## BaPbSn2O6 (space group Pmm2, orthorhombic)
r2SCAN results
remark: doubtful: it includes the strain energy of another functional's geometry
formation enthalpy: -2.03 eV per atom

## NaLiSe2 (space group P63/mmc)
PBE+D4 results
remark: doubtful: it includes the strain energy of another functional's geometry
formation enthalpy: -0.78 eV per atom

## CoPd3Bi4 (space group Cmc21, orthorhombic)
PBE results
formation enthalpy: -0.12 eV per atom

## WNb3S7Se (space group P3m1, trigonal)
PBE results
remark: doubtful: it includes the strain energy of another functional's geometry
formation enthalpy: -1.00 eV per atom

## bismuth orthoniobate (space group Cmmm, orthorhombic)
TPSS results
remark: doubtful: it includes the strain energy of another functional's geometry
formation enthalpy: -1.91 eV per atom

## ZrTiGeSi3 (space group C2)
PW91 results
remark: doubtful: it includes the strain energy of another functional's geometry
formation enthalpy: -0.47 eV per atom

## Ge2Bi2Se5 (space group Cm)
r2SCAN results
formation enthalpy: -0.27 eV per atom

## Mg2TlAlBr8 (space group Cmmm, orthorhombic)
PBEsol results
formation enthalpy: -1.25 eV per atom

## YScN2 (space group Cm, monoclinic)
PET-MAD-S 1.6 (machine-learned potential) results
formation enthalpy: -2.05 eV per atom

## TiTaNb2Ru8 (space group R3m, rhombohedral)
r2SCAN+rVV10 results
remark: doubtful: it includes the strain energy of another functional's geometry
formation enthalpy: -0.08 eV per atom

## AlB2N3 (space group P-3m1)
LDA results
remark: doubtful: it includes the strain energy of another functional's geometry
formation enthalpy: -0.81 eV per atom

## ZrSi2O6 (space group C222, orthorhombic)
PBEsol results
remark: doubtful: it includes the strain energy of another functional's geometry
formation enthalpy: -2.91 eV per atom

## ordered WS1.5Se0.5 (space group P3m1, trigonal)
rev-vdW-DF2 results
formation enthalpy: -0.89 eV per atom

## CdSnGe2O4 (space group I4mm, tetragonal)
rev-vdW-DF2 results
formation enthalpy: -1.20 eV per atom

## AlBAs2 (space group C2/m, monoclinic)
LDA results
formation enthalpy: 0.00 eV per atom

## Ni3Pd (space group Fm-3m, cubic)
PBEsol results
formation enthalpy: 0.13 eV per atom